Simulation summary

Ta2FeCo3Al2 (space group Pn-3m), (221) surface / r2SCAN / surface energy γ: 3.00 J/m²